First-principles data

We ran r²SCAN on K_i in amorphous La2Si2O7 (defect charge +1, energetically preferred site of each cell, arithmetic mean over cells) (remark: a learned potential made the glass) and found that its q_Bader(K) is 0.84 e and its total magnetic moment is 0 μ_B.
When gaseous Ir(NMe2)2 (name: bis(dimethylamido)iridium) is calculated with ωB97M-V//ωB97X-D3(BJ), the Ir(5d) character of the attached electron's orbital at the anion's equilibrium geometry is 83 %, the Ir(6s) character of the attached electron's orbital at the anion's equilibrium geometry is 13 % and the rms radius of the added electron's orbital at the anion equilibrium geometry is 1.4 Å.
We ran r2SCAN+rVV10//rev-vdW-DF2 on the decomposition of surface-bound SiH3F to surface-bound SiH2F and hydrogen adatom on Ru(0001) (remark: the same calculation in rev-vdW-DF2 missed its lab check; it probably has a faster way to split; no saddle, as the path falls straight to the products; a reactant or product has no intact minimum; further bonds break past the saddle) and found that its energy of the highest point on the proposed path relative to the gas-phase reactant is -3.61 eV.
When the reaction Zr(N(CH3)2)4* → Zr(N(CH3)2)3* + N(CH3)2* on Si-terminated ZrSi2(021) (axes c < a < b) is calculated with optB88-vdW//rev-vdW-DF2 (remark: the same calculation in rev-vdW-DF2 missed its lab check), the ETS − EIS, with the adsorbed reactant as initial state is 0.33 eV and the transition-state energy relative to the gas-phase reactant is -2.02 eV.
When the N-vacancy pair (N_O–V_In) in InGaZnO4 in P2/m, No. 10 (row-ordered Ga/Zn, charge state +4, C1 symmetry) is calculated with HSE06 at r2SCAN's lattice (remark: the structure may be metastable in r2SCAN), the average N–O bond length over 2 bonds to the defect N is 1.223 Å.
We ran rev-vdW-DF2 on SiHBr2 adsorbed on the Mo(110) surface (remark: some starts fell apart, so it may be short-lived) and found that its q_ads (Bader) is -0.57 e, its ΔΦ upon adsorption (1 adsorbate per 1.12 nm²) is -0.19 eV and its highest harmonic wavenumber of the adsorbate is 1399 cm⁻¹.
When the gas-phase protolysis AlH(CH3)2 + HI → Al(CH3)2I + H2 is calculated with collision theory for hard spheres 5 Å across (remark: not checked against measurements; no saddle was found, and the real rate may be far lower; a second search found a slower path, over a saddle), the log10 of an upper limit on the rate constant (cm³ molecule⁻¹ s⁻¹) at 100 °C in the high-pressure limit is -9.5, the log10 of an upper limit on the rate constant (cm³ molecule⁻¹ s⁻¹) at 200 °C in the high-pressure limit is -9.4, the log10 of an upper limit on the rate constant (cm³ molecule⁻¹ s⁻¹) at 300 °C in the high-pressure limit is -9.4 and the log10 of an upper limit on the rate constant (cm³ molecule⁻¹ s⁻¹) at 400 °C in the high-pressure limit is -9.3.
We ran r2SCAN on HSE06 geometries on the Mg-vacancy pair (Mg_Zn–V_Zn) in wurtzite ZnO (charge 0, spin 1, about C1 symmetry, nucleus: Zn with 4 O at 1.94 to 2.00 Å, 3.97 Å from the atom with the most spin) (remark: the isotropic part lacks core polarization) and found that its isotropic hyperfine coupling constant of ⁶⁷Zn is -10.3 MHz and its Zn-67 anisotropic HFCC A_dip (A∥ = A_iso + 2A_dip) is -1.17 MHz.
When MoCl5 adsorbed on a full inhibitor layer of ethanol (bound by EtOH → C2H5O* + ½ H2; 6.7 per nm²) on bare W(110) slab (in-plane cell area 1.48 nm², pressure of the gas 10 Pa) is calculated with transition-state theory on rev-vdW-DF2//r2SCAN+rVV10 (remark: not checked against measurements; each molecule is taken to wait as the bound ion; the adsorbed precursor is ionized, so this holds only at about one per cell; with estimated vibrations), the log10 θ_mol,eq (fractional, non-reactive) at 400 °C is -1.2.
We ran r2SCAN-D4/SMD//B3LYP-D4 on the aqueous reaction between the OH⁻ anion and Si(OH)3-CH2SiH3 (a cluster analogue of SiC or SiCO) that breaks the Si–C linkage (no further explicit waters, etchant at 1 mol/L, associative path) (remark: this method missed its lab check; the change with temperature is unreliable; with so few waters the separated reactants lie too high, so the etchant seems too reactive) and found that its common logarithm of the transition-state theory (TST) rate per bond per second in 1 molar etchant at 80 °C is 0.7.
We ran LDA on r2SCAN+rVV10 geometries on Pb in place of Hf at the 180° domain wall on (010) in polar orthorhombic (Pca21) Hf0.5Zr0.5O2 (with the tetragonal pattern reversed and the polar layers in register, which is locally Pbca, cations ordered in planes that alternate along c, charge 0, defect at (0, 0, 0) of the non-polar parent's cell, one defect per 53 Å² of wall, wall moving with oxygen crossing the cation plane) (remark: not checked against measurements) and found that its activation energy for the domain wall to step through the defect (easier direction) is 0.818 eV, its energy barrier for the DW to step through the point defect, hard direction of motion is 0.847 eV, its ΔE_barrier for the DW to pass the defect, overall, easier direction is 0.835 eV, its highest overall energy barrier for domain-wall motion past the defect in the harder direction is 0.847 eV and its total barrier to moving the same area of domain wall with no defect present is 0.766 eV.
We ran rev-vdW-DF2 on subsurface interstitial F under the Si-terminated NiSi2(111) surface (2.0 F atoms/nm², most stable site 2.58 to 5.16 Å deep) and found that its frequency ν of the softest of the three localized F modes with the host held fixed is 171 cm⁻¹, its F local vibrational mode (LVM) frequency, middle of three, host frozen is 176 cm⁻¹ and its highest of the three F normal-mode frequencies in a rigid host is 189 cm⁻¹.